Simulation summary

Calculations on scandium at the Σ11 (332)[1$\bar{1}$0] symmetric tilt boundary of body-centered cubic Mo (Mo substitutional site, 1.9 Å off the boundary plane, 1 solute/0.93 nm²) with r2SCAN meta-GGA (remark: this method missed its lab check) yield a solute binding energy relative to a substitutional site in bulk Mo, negative if bound of 0.52 eV.